When monoclinic PuRb2Te3 in C2/m is calculated with r²SCAN+rVV10, the electron occupation of the 4p subshell per rubidium atom is 6.0, the occupied Rb 4p band centre relative to the VBM is -10.72 eV, the electron occupation of the 6d subshell per plutonium atom is 2.4, the electron occupation of the 5f subshell per plutonium atom is 5.2, the occupied Pu 5f band centre relative to the VBM is -1.18 eV and the electron occupation of the 5s subshell per tellurium atom is 1.7.
When tetragonal Rh2Y5Sb in I4/mcm is calculated with r²SCAN, the electron occupation of the 4d subshell per yttrium atom is 2.0, the centre of gravity of the occupied Y 4d states with respect to the Fermi energy is -1.98 eV, the electron occupation of the 4d subshell per rhodium atom is 8.4, the centre of gravity of the occupied Rh 4d states with respect to the Fermi energy is -2.51 eV, the electron occupation of the 5s subshell per antimony atom is 1.5 and the centre of gravity of the occupied Sb 5s states with respect to the Fermi energy is -9.89 eV.
When hexagonal SnPtGd in P-62m is calculated with r²SCAN, the electron occupation of the 5d subshell per gadolinium atom is 2.1, the centre of gravity of the occupied Gd 5d states with respect to the Fermi energy is -2.94 eV, the electron occupation of the 4f subshell per gadolinium atom is 7.1, the centre of gravity of the occupied Gd 4f states with respect to the Fermi energy is -5.50 eV, the electron occupation of the 5d subshell per platinum atom is 9.0 and the centre of gravity of the occupied Pt 5d states with respect to the Fermi energy is -3.76 eV.
We ran r²SCAN on tetragonal Ga7PdBa2 in P-4m2 and found that its electron occupation of the 4p subshell per gallium atom is 2.3 and its centre of gravity of the occupied Ga 4p states with respect to the Fermi energy is -3.11 eV.
We ran r²SCAN on monoclinic Zr2Sc4N3S3 in C2/c and found that its electron occupation of the 3d subshell per scandium atom is 1.7, its centre of gravity of the occupied Sc 3d states with respect to the Fermi energy is -3.23 eV, its electron occupation of the 4d subshell per zirconium atom is 2.6, its centre of gravity of the occupied Zr 4d states with respect to the Fermi energy is -3.25 eV, its electron occupation of the 2p subshell per nitrogen atom is 4.2 and its centre of gravity of the occupied N 2p states with respect to the Fermi energy is -4.52 eV.
When C28H20N2 in P-1 is calculated with r²SCAN+rVV10, the electron occupation of the 2p subshell per carbon atom is 2.8, the occupied C 2p band centre relative to the VBM is -5.29 eV, the electron occupation of the 1s subshell per hydrogen atom is 0.7, the occupied H 1s band centre relative to the VBM is -6.35 eV, the electron occupation of the 2p subshell per nitrogen atom is 3.6 and the occupied N 2p band centre relative to the VBM is -3.87 eV.
When Ruddlesden-Popper RuBa2O4 is calculated with r²SCAN, the electron occupation of the 5p subshell per barium atom is 5.9, the centre of gravity of the occupied Ba 5p states with respect to the Fermi energy is -12.20 eV, the electron occupation of the 4d subshell per ruthenium atom is 5.9, the centre of gravity of the occupied Ru 4d states with respect to the Fermi energy is -3.81 eV, the electron occupation of the 2p subshell per oxygen atom is 5.0 and the centre of gravity of the occupied O 2p states with respect to the Fermi energy is -3.57 eV.
We ran r²SCAN on tetragonal Zn4CuNi2 in I4/mmm and found that its electron occupation of the 3d subshell per nickel atom is 9.1, its centre of gravity of the occupied Ni 3d states with respect to the Fermi energy is -1.90 eV, its electron occupation of the 3d subshell per copper atom is 9.8, its centre of gravity of the occupied Cu 3d states with respect to the Fermi energy is -3.67 eV, its electron occupation of the 3d subshell per zinc atom is 10 and its centre of gravity of the occupied Zn 3d states with respect to the Fermi energy is -7.53 eV.
When Ba3Cu2 in P4/mbm is calculated with r²SCAN, the electron occupation of the 5p subshell per barium atom is 6.0, the centre of gravity of the occupied Ba 5p states with respect to the Fermi energy is -14.48 eV, the electron occupation of the 3d subshell per copper atom is 9.9 and the centre of gravity of the occupied Cu 3d states with respect to the Fermi energy is -2.83 eV.
When rhombohedral Y2Ba9Si6O24 in R-3 is calculated with r²SCAN, the electron occupation of the 5p subshell per barium atom is 5.9, the occupied Ba 5p band centre relative to the VBM is -10.52 eV, the electron occupation of the 4d subshell per yttrium atom is 1.3, the occupied Y 4d band centre relative to the VBM is -3.17 eV, the electron occupation of the 3p subshell per silicon atom is 0.9 and the occupied Si 3p band centre relative to the VBM is -3.36 eV.
We ran r²SCAN+rVV10 on trigonal ordered Cs1.5Na0.5HgCl4 in P-3m1 and found that its electron occupation of the 5p subshell per cesium atom is 6.0, its occupied Cs 5p band centre relative to the VBM is -6.22 eV, its electron occupation of the 5d subshell per mercury atom is 10, its occupied Hg 5d band centre relative to the VBM is -5.10 eV, its electron occupation of the 3p subshell per chlorine atom is 5.7 and its occupied Cl 3p band centre relative to the VBM is -1.11 eV.
We ran r²SCAN on tetragonal BeCdO2 in I-42d and found that its electron occupation of the 4d subshell per cadmium atom is 9.9, its occupied Cd 4d band centre relative to the VBM is -6.75 eV, its electron occupation of the 2p subshell per oxygen atom is 5.1 and its occupied O 2p band centre relative to the VBM is -2.16 eV.
We ran r²SCAN on cubic SnCuPtRh in F-43m and found that its electron occupation of the 5s subshell per tin atom is 1.3, its centre of gravity of the occupied Sn 5s states with respect to the Fermi energy is -9.05 eV, its electron occupation of the 5p subshell per tin atom is 2.7 and its centre of gravity of the occupied Sn 5p states with respect to the Fermi energy is -4.86 eV.
When triclinic PuC10O2N2H10Cl4 in P-1 is calculated with r²SCAN+rVV10, the electron occupation of the 3p subshell per chlorine atom is 5.5 and the occupied Cl 3p band centre relative to the VBM is -1.21 eV.
We ran r²SCAN+U on monoclinic NaPuO5P in C2/c and found that its electron occupation of the 2p subshell per oxygen atom is 4.9 and its occupied O 2p band centre relative to the VBM is -3.54 eV.
We ran r²SCAN on Ca2HfRuO6 in P21/c and found that its electron occupation of the 5d subshell per hafnium atom is 1.8, its centre of gravity of the occupied Hf 5d states with respect to the Fermi energy is -5.05 eV, its electron occupation of the 4d subshell per ruthenium atom is 5.8, its centre of gravity of the occupied Ru 4d states with respect to the Fermi energy is -4.07 eV, its electron occupation of the 2p subshell per oxygen atom is 5.1 and its centre of gravity of the occupied O 2p states with respect to the Fermi energy is -4.18 eV.
We ran r²SCAN+U on triclinic V6MgO15 in P1 and found that its electron occupation of the 3d subshell per vanadium atom is 2.9, its centre of gravity of the occupied V 3d states with respect to the Fermi energy is -5.05 eV, its electron occupation of the 2p subshell per oxygen atom is 4.8 and its centre of gravity of the occupied O 2p states with respect to the Fermi energy is -4.51 eV.
We ran r²SCAN on orthorhombic IrPtCuS4 in Imma and found that its electron occupation of the 3p subshell per sulfur atom is 4.5 and its occupied S 3p band centre relative to the VBM is -4.47 eV.
When monoclinic ThBaI6 in Cc is calculated with r²SCAN+rVV10, the electron occupation of the 5p subshell per barium atom is 6.0, the occupied Ba 5p band centre relative to the VBM is -12.48 eV, the electron occupation of the 6d subshell per thorium atom is 2.3, the electron occupation of the 5f subshell per thorium atom is 0.6, the occupied Th 5f band centre relative to the VBM is -0.87 eV and the electron occupation of the 5p subshell per iodine atom is 5.4.
We ran r²SCAN on monoclinic RuTlF5 in C2/c and found that its electron occupation of the 6s subshell per thallium atom is 1.9, its occupied Tl 6s band centre relative to the VBM is -2.76 eV, its electron occupation of the 6p subshell per thallium atom is 0.4, its occupied Tl 6p band centre relative to the VBM is -4.56 eV, its electron occupation of the 4d subshell per ruthenium atom is 5.6 and its occupied Ru 4d band centre relative to the VBM is -3.85 eV.
We ran r²SCAN on monoclinic Sn2PdLaCa in C2/m and found that its electron occupation of the 5s subshell per tin atom is 1.4, its centre of gravity of the occupied Sn 5s states with respect to the Fermi energy is -7.30 eV, its electron occupation of the 5p subshell per tin atom is 3.1 and its centre of gravity of the occupied Sn 5p states with respect to the Fermi energy is -2.02 eV.
We ran r²SCAN on Sc2Cr3Ge4 in P21/c and found that its electron occupation of the 3d subshell per scandium atom is 1.9, its centre of gravity of the occupied Sc 3d states with respect to the Fermi energy is -2.26 eV, its electron occupation of the 3d subshell per chromium atom is 5.1, its centre of gravity of the occupied Cr 3d states with respect to the Fermi energy is -2.13 eV, its electron occupation of the 4s subshell per germanium atom is 1.4 and its centre of gravity of the occupied Ge 4s states with respect to the Fermi energy is -9.25 eV.
When monoclinic C4H7O3N in Pc is calculated with r²SCAN+rVV10, the electron occupation of the 2p subshell per nitrogen atom is 4.2 and the occupied N 2p band centre relative to the VBM is -4.56 eV.
We ran r²SCAN+rVV10 on K3Y2ScSe6 in C2/m and found that its electron occupation of the 3p subshell per potassium atom is 6.0, its occupied K 3p band centre relative to the VBM is -13.28 eV, its electron occupation of the 4d subshell per yttrium atom is 1.8, its electron occupation of the 3d subshell per scandium atom is 1.6, its electron occupation of the 4p subshell per selenium atom is 4.9 and its occupied Se 4p band centre relative to the VBM is -1.68 eV.
When rhombohedral Y8GeP3Te3 in R-3m is calculated with r²SCAN+rVV10, the electron occupation of the 4d subshell per yttrium atom is 2.1, the electron occupation of the 4s subshell per germanium atom is 1.4, the centre of gravity of the occupied Ge 4s states with respect to the Fermi energy is -8.28 eV, the electron occupation of the 4p subshell per germanium atom is 3.3, the centre of gravity of the occupied Ge 4p states with respect to the Fermi energy is -1.79 eV and the electron occupation of the 3p subshell per phosphorus atom is 4.0.
We ran r²SCAN on Cr2ZnC in P63/mmc and found that its electron occupation of the 3d subshell per chromium atom is 5.2, its centre of gravity of the occupied Cr 3d states with respect to the Fermi energy is -2.53 eV, its electron occupation of the 3d subshell per zinc atom is 10, its centre of gravity of the occupied Zn 3d states with respect to the Fermi energy is -7.24 eV, its electron occupation of the 2p subshell per carbon atom is 3.3 and its centre of gravity of the occupied C 2p states with respect to the Fermi energy is -4.92 eV.
When triclinic BaAsF7 in P-1 is calculated with r²SCAN, the electron occupation of the 5p subshell per barium atom is 5.9, the occupied Ba 5p band centre relative to the VBM is -9.00 eV, the electron occupation of the 4s subshell per arsenic atom is 0.6, the occupied As 4s band centre relative to the VBM is -10.10 eV, the electron occupation of the 4p subshell per arsenic atom is 0.9 and the occupied As 4p band centre relative to the VBM is -6.21 eV.
We ran r²SCAN on rhombohedral ZnTiSbP3O12 in R3c and found that its electron occupation of the 3d subshell per zinc atom is 10, its occupied Zn 3d band centre relative to the VBM is -5.65 eV, its electron occupation of the 3d subshell per titanium atom is 1.9, its occupied Ti 3d band centre relative to the VBM is -5.21 eV, its electron occupation of the 5s subshell per antimony atom is 1.7 and its occupied Sb 5s band centre relative to the VBM is -5.84 eV.
We ran r²SCAN+rVV10 on tetragonal Ba4SiP4 in P4_2/nmc and found that its electron occupation of the 5p subshell per barium atom is 6.0, its occupied Ba 5p band centre relative to the VBM is -13.17 eV, its electron occupation of the 3p subshell per silicon atom is 2.6, its electron occupation of the 3p subshell per phosphorus atom is 4.6 and its occupied P 3p band centre relative to the VBM is -1.52 eV.
We ran r²SCAN on monoclinic ZrCu2TeSeS in C2/m and found that its electron occupation of the 3d subshell per copper atom is 9.7, its occupied Cu 3d band centre relative to the VBM is -2.95 eV, its electron occupation of the 4d subshell per zirconium atom is 2.9, its electron occupation of the 5s subshell per tellurium atom is 1.8, its occupied Te 5s band centre relative to the VBM is -12.10 eV and its electron occupation of the 5p subshell per tellurium atom is 4.6.
We ran r²SCAN+U on monoclinic ordered Mg0.5Zn0.5Ni2O4 in C2/m and found that its electron occupation of the 3d subshell per zinc atom is 9.9, its occupied Zn 3d band centre relative to the VBM is -4.84 eV, its electron occupation of the 3d subshell per nickel atom is 8.1, its occupied Ni 3d band centre relative to the VBM is -3.58 eV, its electron occupation of the 2p subshell per oxygen atom is 5.1 and its occupied O 2p band centre relative to the VBM is -3.61 eV.
When orthorhombic Ga2FeBa4S6F4 in Pnma is calculated with r²SCAN, the electron occupation of the 4p subshell per gallium atom is 1.2, the occupied Ga 4p band centre relative to the VBM is -4.07 eV, the electron occupation of the 3p subshell per sulfur atom is 4.9, the occupied S 3p band centre relative to the VBM is -2.80 eV, the electron occupation of the 2p subshell per fluorine atom is 5.7 and the occupied F 2p band centre relative to the VBM is -5.06 eV.